First-principles data

a Ga dangling bond (backed by two As and one O) with added SH near the interface of Al2O3 on Ga-terminated GaAs(001), 0.7 Å into the GaAs from interface 1, the upper cation-terminated (001) face of GaAs against Al2O3; HISS (remark: one site in one model; the site was built around H, so may be tight; a lower structure may be missing; the passivant also bonds to other atoms; not checked against measurements); passivation reaction energy (negative if exothermic) exchanging atoms with orthorhombic S8 and H2 molecules (Fermi level at mid-gap of GaAs) -1.12 eV; energy of passivation by H2S with release of 1/2 H2 (exothermic if negative), Fermi level at mid-gap of GaAs -0.63 eV
Aurivillius-phase SrBi2Ta2O9 in Cmc2_1, no. 36, barium substituting for strontium; r²SCAN (remark: this charge state isn't settled); nearest-neighbor Ba-O distance (charge state +1) 2.64 Å; displacement of Ba from the lattice site in charge state +1 0.04 Å
Co grain-boundary diffusion in the (20-21)[1-210] symmetric tilt GB of HCP Ru; RPBE (remark: the same calculation in r2SCAN missed its lab check); relative energy of substitutional Co, referenced to the most stable Co state there 0.00 eV; energy of the Co_Ru–V_Ru pair relative to the most stable Co state there 1.72 eV
HfO2 in Pca2_1, no. 29, defect pair of strontium substituting for hafnium and strontium substituting for hafnium, charge -1, spin 1/2, about C1 symmetry, nucleus: Sr with 8 O at 2.33 to 2.96 Å, part of the defect, 2.33 Å from the atom with the most spin; r²SCAN on HSE06 geometries (remark: the electron may be partly the host's own; the isotropic part lacks core polarization); ⁸⁷Sr Fermi contact constant a -24.2 MHz; b(⁸⁷Sr) (hyperfine convention A∥ = a + 2b) -7.04 MHz
W in Im-3m, no. 229, Hf on W's site at the 1/2⟨111⟩ 71° mixed dislocation, b = 1/2⟨111⟩, line direction ⟨111⟩, slip plane (110), defect spacing of 8.2 Å along the line; RPBE on PBEsol geometries (remark: the same calculation in r2SCAN missed its lab check); defect–dislocation interaction energy, with attraction counted as positive 0.73 eV
amorphous InGaO_x (In/Ga = 1/5), H atom (neighbours Ga at 1.58 Å (which has 4 O); nearest O at 2.46 and 2.54 Å) at an O vacancy holding one H (charge 0; as H on metal; the missing O was bonded to 3 Ga; nearest metals Ga at 1.8 Å, Ga at 2.1 Å, Ga at 2.1 Å, In at 3.2 Å and Ga at 3.4 Å); r²SCAN (remark: not checked against measurements; a learned potential made the glass; it may ionize in a larger cell; this form is never the stable one in HSE06); ¹H isotropic hyperfine coupling constant 75.9 MHz; smallest-magnitude principal value of the ¹H hyperfine tensor 73.5 MHz; ¹H A-tensor principal value (middle by absolute value) 74.7 MHz; largest-magnitude principal value of the ¹H hyperfine tensor 79.5 MHz
Ge in Fd-3m, no. 227, ordered alloy with In on 1 of 16 Ge sites, cell formula Ge15In, SG F-43m, charge 0, tensile axis [111], other σij = 0; HSE06 on r²SCAN geometries (remark: not checked against measurements; a rough estimate, from a coarse k-mesh; earlier instabilities weren't tested); estimated ideal tensile strength σ_ideal at the r2SCAN peak-stress strain 13.3 GPa
In-Ga-Zn oxide (amorphous, 1:4:1 metal atomic ratio), Ga atom (bonded to 4 O at 1.82 to 1.88 Å) (the higher in coupling of 2 such), no defects, quench #8; LAK on r²SCAN geometries (remark: such values missed their lab check; a learned potential made the glass); NQCC C_Q for Ga-71 12.8 MHz
Pca2_1 ZrO2 (101) slab in vacuum (8 cation layers), c is the polar axis, no adsorbates, in-plane lattice allowed to relax, areas and surface polarity labels refer to the as-cut slab; PBEsol on r²SCAN+rVV10 geometries (remark: not checked against measurements; the film left that phase as it relaxed, and what it became depends on the search); vacuum level of the positively polarized surface relative to the negatively polarized surface -0.01 eV
amorphous InZnO_x (In/Zn = 1/5), O atom (bonded to 4 Zn at 1.95 to 2.07 Å), no defects, quench #5; LAK on r²SCAN geometries (remark: such values missed their lab check; a learned potential made the glass); ¹⁷O quadrupolar coupling constant C_Q 0.86 MHz
antiferrodistortive SrTiO3, zinc substituting for titanium, charge -1, spin 1/2, about C1 symmetry, nucleus: Ti with 6 O at 1.86 to 2.04 Å, 1.96 Å from the atom with the most spin; r²SCAN on HSE06 geometries (remark: this charge is never the stable one; some of the distortion may be the host's own; in a test radical the isotropic part was over 25% off the all-electron value); isotropic hyperfine parameter a for ⁴⁷Ti 5.53 MHz; ⁴⁷Ti anisotropic hyperfine coupling b (A∥ = a + 2b) 0.22 MHz
decomposition of adsorbed SiCl2CH3 to adsorbed SiClCH3 and adsorbed Cl on silicon-terminated HfSi(210) (indexed with b < c < a); harmonic transition-state theory on optB88-vdW//rev-vdW-DF2 (remark: the same calculation in rev-vdW-DF2 missed its lab check on barriers); log10 of the forward rate constant in s⁻¹ at 200 °C 12.3; log10 of the forward rate constant in s⁻¹ at 300 °C 12.4; log10 of the forward rate constant in s⁻¹ at 400 °C 12.5; log10 of the site-normalized backward rate constant in s⁻¹ at unit coverages, 300 °C 9.9
zinc-blende ZnS(110) with 1 ML of H2S (one per surface Zn), one-third dissociated into SH and H, band of the S-H stretch of hydrogen-bonded SH2 bonded to Zn (the higher in wavenumber of 2 such; one mode per cell) at the reacting site before the step S-H* + MoO2Cl2 → S-MoO2Cl* + HCl, in-plane cell area of 1.2 nm²; r²SCAN+rVV10 (remark: not checked against measurements); IIR per cell (E ⊥ surface) 37 km/mol
aqueous conversion of [Ag(C3H3O4)(H2O)2] (distorted T-shaped, singlet, ligand bound by 1 carboxyl O, protonated at carboxyl O) to [Ag(C3H3O4)(H2O)] (linear, singlet, ligand bound by 1 carboxyl O, protonated at carboxyl O), balanced by liquid water; ligand, in any protonation state: malonate; ωB97M-V/SMD//B3LYP-D4 with no outer waters (remark: not checked against measurements); standard-state Gibbs free energy change (25 °C) -1.4 kJ/mol
nitrogen substituting for oxygen together with added hydrogen near the amorphous Al2O3/amorphous InGaZnO4 interface, z = 6.5 Å into amorphous InGaZnO4, with z = 0 at interface 1; HSE (remark: one site in one model; includes a wider rearrangement of the stack; an unsure charge correction; its depth differs with its charge; the passivant doesn't stay bonded at the defect; not checked against measurements); energy gain on capture of a free H atom (positive if bound) without change of the charge state +5 2.55 eV; binding energy of H relative to a free H atom (positive if bound), Fermi level at the VBM of amorphous InGaZnO4 4.82 eV; dissociation energy for release of a free H atom, EF at midgap of a-InGaZnO4 3.51 eV
amorphous InGaO_x (In/Ga = 1/2), O atom (neighbours Ga at 1.88 Å (which has 4 O), Ga at 2.01 Å (5 O), In at 2.16 Å (5 O), In at 2.45 Å (5 O); 1.63 Å from the defect) at an O vacancy (charge +2; the missing O was bonded to 2 In and 1 Ga; nearest metals In at 2.1 Å, Ga at 2.2 Å, In at 2.5 Å, In at 2.9 Å and In at 3.1 Å); LAK on r²SCAN geometries (remark: such values missed their lab check; a learned potential made the glass; includes a lasting rearrangement of the glass); ¹⁷O quadrupolar coupling constant C_Q 2.59 MHz; electric field gradient asymmetry parameter 0.18
anatase TiO2 in I4_1/amd, no. 141, cobalt substituting for titanium, charge +2, spin 3/2, about C1 symmetry, nucleus: Co with 6 O at 1.76 to 1.93 Å, part of the defect and with the most spin; HSE (remark: transition-metal guests' couplings missed their lab check; a lower, rearranged state exists; the orbital term is left out, and may be large); smallest-magnitude principal value of the ⁵⁹Co hyperfine tensor -3.83 MHz; principal component of A(⁵⁹Co) with intermediate magnitude -52.9 MHz; cobalt-59 hyperfine interaction tensor eigenvalue of greatest magnitude -168 MHz; core-polarisation part of A_iso(⁵⁹Co) -80.8 MHz
Ni(tmeda)Cl2* + AlI2* → Ni(tmeda)Cl* + AlClI2* on the Al-terminated NiAl(100) surface, tmeda: tetramethylethylenediamine; harmonic transition-state theory on optB88-vdW//rev-vdW-DF2 (remark: the same calculation in rev-vdW-DF2 missed its lab check on barriers; an adsorbate has partly split; the barrier may be far too high, as the path may not begin at the reactant's lowest pose; only an estimate, as no saddle converged; further bonds break past the saddle); log10(kf/s⁻¹) at 200 °C, per site at unit coverages 1.5; log10(kf/s⁻¹) at 300 °C, per site at unit coverages 3.6; log10(kf/s⁻¹) at 400 °C, per site at unit coverages 5.1
Cu2Al3 in P-3m1, free-standing 2.91 nm thick (10-10) film, 25 atomic layers, both faces Al-terminated; r²SCAN; Fermi-level DOS per atom 0.259 states/(eV atom)
α-cristobalite SiO2(101) with 4.9 Q³ silanols/nm², F atom (in a molecule with no bond to the surface; bonded to C; one of 6 alike) of intact adsorbed hexafluoroacetylacetone (enol), coverage = 0.61/nm2; HSE06 ΔSCF on r²SCAN+rVV10 geometries (remark: not checked against measurements); F 1s binding energy shift with respect to F bonded to C in Hhfac vapor, average of 6 like atoms 0.02 eV
fourth transition state in the aqueous cleavage of the Si-N bond of Si(NH2)3-NHSiH3 (a cluster model of silicon nitride) by HF with H3PO4, 3 further explicit waters, etchant at 1 mol/L, its parts already together, associative path; at this point: H transfer; B3LYP-D4/C-PCM; imaginary frequency magnitude 863 cm^-1
hydrogen-occupied oxygen vacancy (one H) in a-Ga-Sn-Zn-O, metal atomic ratio Ga:Sn:Zn = 1:2:4, charge -1, H coordinated by Ga at 1.66 Å and Zn at 1.74 Å, nearest-neighbour O of H at 2.61 Å; r²SCAN (remark: a learned potential made the glass; this method's wavenumbers just missed their lab check); highest H vibrational frequency in the harmonic approximation 1623 cm^-1; net charge on H by Bader partitioning -0.44 e
rutile TiO2 with 1 Sc for Ti and 1 interstitial Li in 16 formula units, lowest arrangement found, stress-free, space group P1; GGA-PBEsol (remark: not checked against measurements; the rutile cell can't hold a distortion that may lower it); softest optical mode frequency at Γ (49 atoms per cell, LO-TO splitting not included) 57 cm^-1; frequency of the hardest optical Γ mode in the 49-atom cell with no LO-TO correction 799 cm^-1
In-Ga-Zn oxide (amorphous, 3:1:2 metal atomic ratio), Zn atom (neighbours O at 1.91, 1.91, 2.09 and 2.21 Å; nearest metal Ga at 3.12 Å; 2.15 Å from the defect) at an O vacancy (charge +2; the missing O was bonded to 2 In and 1 Zn; nearest metals Zn at 2.2 Å, In at 2.3 Å, In at 2.4 Å, Zn at 2.7 Å and In at 3.0 Å); LAK on r²SCAN geometries (remark: such values missed their lab check; a learned potential made the glass; includes a lasting rearrangement of the glass; the sign means little, as η is near 1); ⁶⁷Zn quadrupole coupling C_Q (eQV_zz/h) 28.6 MHz; electric field gradient asymmetry parameter 0.88